Within TASK, monoclinic HfMg$_{2}$N$_{4}$Zr (P2/m, #10) (remark: doubtful) is found to have a mean electron mass of 0.38 m_e.